Calculated properties

Si: the Si(001) surface with 1 C, 3 O and 2 H added, structure ecd5b0 / PBEsol / energy referenced to the starting point -5.14 eV